First-principles data

Formula  Space group  Method  αc (300 K, MLIP) [10⁻⁶/K]
LuNiC2  Amm2  a learned potential, quasi-harmonic to first order, on a structure that the potential relaxed and DFT didn't  7.6
LuMnRh2  Fm-3m, No. 225  a learned potential, quasi-harmonic to first order, on a structure that the potential relaxed and DFT didn't  10.0
LuMnC2  P6_3/mmc, No. 194  a learned potential, quasi-harmonic to first order, on a structure that the potential relaxed and DFT didn't  6.9
BaTb2MgO5  Immm  a learned potential, quasi-harmonic to first order, on a structure that the potential relaxed and DFT didn't  12.0